formula  case  method  remark  lower limit of log10 of the uptake rate on Cu(111) over that on bare Al2O3 (150 °C)  lower limit of log10 of the uptake rate on Cu(111) over that on bare Al2O3 (250 °C)  lower limit of log10 of the uptake rate on Cu(111) over that on bare Al2O3 (350 °C)  upper limit of log10 of the uptake rate on Cu(111) over that on bare Al2O3 (150 °C)  upper limit of log10 of the uptake rate on Cu(111) over that on bare Al2O3 (250 °C)  upper limit of log10 of the uptake rate on Cu(111) over that on bare Al2O3 (350 °C)
bare Cu(111) versus bare amorphous Al2O3  initial uptake of HfCl4 after the inhibitor (dimethylamino)trimethylsilane (100 Pa; a layer with a one-molecule gap in each cell wherever it stays, which leaves bare Al2O3 with none), gas-phase precursor at a pressure of 10 Pa  transition-state theory on r²SCAN+rVV10 (no better than guessing on published processes)  this method missed its lab check on sticking probabilities; first steps on ideal surfaces, not a film's selectivity; one patch of a glass that a learned potential made; the limits are for a further step that takes 1 s or no time; this approach missed its lab check on selectivity; uptake on bare Al2O3 may be too high  -3.0  -5.5  -7.2  0.0  0.0  0.0